First-principles data

Formula	System	Method	Remark	Result
α-cristobalite SiO<sub>2</sub>(101) surface with 4.9 single silanol groups per nm²	band of the symmetric N-H stretch of NH2 bonded to Hf (one mode per cell) at the reacting site after the step O-HfBr3* + NH3 → O-HfBr2(NH2)* + HBr (earlier: HfBr4 binds at O-H and loses Br as HBr), cell area 1.6 nm²	HSE06-D3(BJ)	the product may have lower forms	average length of the bonds undergoing the stretching vibration 1.012 Å
Si substituting for Ni at the coincidence interface of Si-terminated NiSi2(111) with O-terminated α-quartz SiO2(0001)	interface supercell with 7:4 surface cells, twist 19.1°, SiO<sub>2</sub> strain components 2.4% and 2.4%, 1 antisite atom per 0.88 nm²	r²SCAN	not checked against measurements; an idealized interface, with no sites tried inside the SiO2; the partner has distorted	segregation energy at the most stable site, relative to a substitutional site in bulk NiSi<sub>2</sub> (negative = favorable segregation) -1.06 eV
4H-SiC	F–Ti defect pair (F<sub>C</sub>–Ti<sub>Si</sub>), 4H polytype, charge +1, on the C site with 4 Si at 1.88 to 1.90 Å and the Si site with 4 C at 1.88 to 1.89 Å, atom: C with 3 Si at 1.86 to 1.88 Å and 1 Ti at 1.98 Å, 2.0 Å from the defect	r2SCAN ΔSCF	such values missed their lab check	C 1s XPS chemical shift vs. the equivalent site in the defect-free crystal -0.07 eV; C 1s BE shift referenced to the mean over C sites in the pristine host -0.10 eV; initial-state contribution to the C 1s core-level shift relative to the same site in the perfect crystal 0.13 eV; final-state contribution to the C 1s core-level shift relative to the same site in the perfect crystal -0.20 eV
ferroelectric orthorhombic HfO<sub>2</sub>	W atom occupying a Hf lattice site, N↑ − N↓ equivalent to 0 μB at q = +2 and 1 μB at q = +1	HISS	-	mass-weighted displacement ΔQ between charge states +2 and +1 2.04 amu^½ Å; largest shift in atomic position between the relaxed +2 and +1 charge states 0.14 Å